{"compound": "bare Co(0001) substrate", "system": "ordered monolayer of the carboxylic acid C5H10O2 (R-COOH → RCOO* + ½ H2, R = butyl), areal density 5.44 nm⁻², 2-molecule supercell", "method": "BEEF-vdW on rev-vdW-DF2 geometries", "remark": "not checked against measurements", "reaction energy per molecule (from the uncoated surface and the gas, negative if favourable) [eV]": -0.84, "work function of the uncoated surface [eV]": 5.14}
{"compound": "bare Ag(111) substrate", "system": "ordered monolayer of the phosphonic acid C10H6F17O3P (R-PO(OH)2 → RPO3H* + ½ H2, R = 1H,1H,2H,2H-perfluorodecyl), areal density 3.47 nm⁻², 1-molecule supercell", "method": "r²SCAN+rVV10 on rev-vdW-DF2 geometries", "remark": "not checked against measurements", "reaction energy per molecule (from the uncoated surface and the gas, negative if favourable) [eV]": -2.20, "work function of the uncoated surface [eV]": 4.56}
{"compound": "bare α-Al2O3(0001)", "system": "ordered monolayer of the phosphonic acid C11H25O4P (R-PO(OH)2 → RPO3H* + H*, R = 11-hydroxyundecyl, H* on a surface anion), 5.11 molecules per nm², 1 per cell", "method": "rev-vdW-DF2", "remark": "not checked against measurements; protons moved, so the layer isn't quite the equation's product; includes a rearrangement of the surface", "reaction energy per molecule (from the uncoated surface and the gas, negative if favourable) [eV]": -4.27, "reaction energy per area (from the uncoated surface and the gas, negative if favourable) [eV/nm²]": -21.8}
{"compound": "(0001) plane of low quartz (α-SiO2) with a silanol number of 9.7 OH/nm² (all geminal)", "system": "ordered monolayer of the silanetriol C6H8O3Si (O-H* + R-Si(OH)3 → O-Si(OH)2R* + H2O, R = phenyl), areal density 3.25 nm⁻², 2-molecule supercell", "method": "optB88-vdW on rev-vdW-DF2 geometries", "remark": "not checked against measurements; the silanes aren't cross-linked", "reaction energy per molecule (from the uncoated surface and the gas, negative if favourable) [eV]": -0.88}
{"compound": "bare Cu(111) substrate", "system": "ordered monolayer of the amine C8H19N (R-NH2 → RNH2*, R = octyl), areal density 3.64 nm⁻², 1-molecule supercell", "method": "BEEF-vdW on rev-vdW-DF2 geometries", "remark": "not checked against measurements", "reaction energy per molecule (from the uncoated surface and the gas, negative if favourable) [eV]": -0.69, "work function of the uncoated surface [eV]": 4.99}
{"compound": "bare Cu2O(111)", "system": "ordered monolayer of the carboxylic acid C13H10O2 (R-COOH → RCOO* + H*, R = biphenyl-4-yl, H* on a surface anion), 4.84 molecules per nm², 3 per cell", "method": "BEEF-vdW on rev-vdW-DF2 geometries", "remark": "not checked against measurements; a non-stoichiometric surface may be more stable; not every molecule is bonded to the surface; protons moved, so the layer isn't quite the equation's product; includes a rearrangement of the surface", "reaction energy per molecule (from the uncoated surface and the gas, negative if favourable) [eV]": -1.46}
{"compound": "(001) face of bare monoclinic WO3", "system": "ordered monolayer of the amine C18H39N (R-NH2 → RNH2*, R = octadecyl), areal density 1.84 nm⁻², 1-molecule supercell", "method": "rev-vdW-DF2", "remark": "not checked against measurements", "reaction energy per molecule (from the uncoated surface and the gas, negative if favourable) [eV]": -2.84, "reaction energy per area (from the uncoated surface and the gas, negative if favourable) [eV/nm²]": -5.2}
{"compound": "bare W(110)", "system": "ordered monolayer of the amine C6H7N (R-NH2 → RNH2*, R = phenyl), 4.04 molecules per nm², 2 per cell", "method": "r²SCAN+rVV10 on rev-vdW-DF2 geometries", "remark": "not checked against measurements", "reaction energy per molecule (from the uncoated surface and the gas, negative if favourable) [eV]": -1.54, "work function of the uncoated surface [eV]": 5.02}
{"compound": "bare wurtzite ZnO(10-10)", "system": "ordered monolayer of the thiol C10H5F17S (R-SH → RS* + H*, R = 1H,1H,2H,2H-perfluorodecyl, H* on a surface anion), areal density 2.39 nm⁻², 2-molecule supercell", "method": "rev-vdW-DF2", "remark": "not checked against measurements", "reaction energy per molecule (from the uncoated surface and the gas, negative if favourable) [eV]": -2.57, "reaction energy per area (from the uncoated surface and the gas, negative if favourable) [eV/nm²]": -6.1}
{"compound": "bare monoclinic HfO2(-111)", "system": "ordered monolayer of the phosphonic acid C18H39O3P (R-PO(OH)2 → RPO3H* + H*, R = octadecyl, H* on a surface anion), 4.58 molecules per nm², 2 per cell", "method": "rev-vdW-DF2", "remark": "not checked against measurements; a proton has passed between the heads, so the equation gives their average form", "reaction energy per molecule (from the uncoated surface and the gas, negative if favourable) [eV]": -4.03, "reaction energy per area (from the uncoated surface and the gas, negative if favourable) [eV/nm²]": -18.5}
{"compound": "bare Ru(0001)", "system": "ordered monolayer of the phosphonic acid C12H11O3P (R-PO(OH)2 → RPO3H* + ½ H2, R = biphenyl-4-yl), 4.54 molecules per nm², 2 per cell", "method": "r²SCAN+rVV10 on rev-vdW-DF2 geometries", "remark": "not checked against measurements", "reaction energy per molecule (from the uncoated surface and the gas, negative if favourable) [eV]": -2.99, "work function of the uncoated surface [eV]": 5.16}
{"compound": "bare Mo(110) substrate", "system": "ordered monolayer of the alkyne C12H5F17 (R-C≡CH → RCC* + ½ H2, R = 1H,1H,2H,2H-perfluorodecyl), areal density 3.58 nm⁻², 1-molecule supercell", "method": "r²SCAN+rVV10 on rev-vdW-DF2 geometries", "remark": "not checked against measurements", "reaction energy per molecule (from the uncoated surface and the gas, negative if favourable) [eV]": -4.57, "work function of the uncoated surface [eV]": 4.76}
{"compound": "bare GaN(10-10)", "system": "ordered monolayer of the thiol C18H38S (R-SH → RS* + H*, R = octadecyl, H* on a surface anion), 4.06 molecules per nm², 2 per cell", "method": "rev-vdW-DF2", "remark": "not checked against measurements", "reaction energy per molecule (from the uncoated surface and the gas, negative if favourable) [eV]": -4.19, "reaction energy per area (from the uncoated surface and the gas, negative if favourable) [eV/nm²]": -17.0}
{"compound": "clean TiO2 anatase (101)", "system": "ordered monolayer of the thiol C11H24S (R-SH → RS* + H*, R = undecyl, H* on a surface anion), areal density 2.58 nm⁻², 1-molecule supercell", "method": "r²SCAN+rVV10 on rev-vdW-DF2 geometries", "remark": "not checked against measurements; protons moved, so the layer isn't quite the equation's product", "reaction energy per molecule (from the uncoated surface and the gas, negative if favourable) [eV]": -1.74}
{"compound": "bare Au(111) substrate", "system": "ordered monolayer of the thiol C4H10S (R-SH → RS* + ½ H2, R = butyl), areal density 4.58 nm⁻², 1-molecule supercell", "method": "rev-vdW-DF2", "remark": "not checked against measurements; without the metal adatoms that real thiolates bind; without the herringbone reconstruction", "reaction energy per molecule (from the uncoated surface and the gas, negative if favourable) [eV]": -0.84, "reaction energy per area (from the uncoated surface and the gas, negative if favourable) [eV/nm²]": -3.8}
{"compound": "bare TiN(100) surface", "system": "ordered monolayer of the alkyne C14H26 (R-C≡CH → RCC* + ½ H2, R = dodecyl), areal density 3.2 nm⁻², 2-molecule supercell", "method": "rev-vdW-DF2", "remark": "not checked against measurements", "reaction energy per molecule (from the uncoated surface and the gas, negative if favourable) [eV]": -1.30, "reaction energy per area (from the uncoated surface and the gas, negative if favourable) [eV/nm²]": -4.2, "work function of the uncoated surface [eV]": 3.18}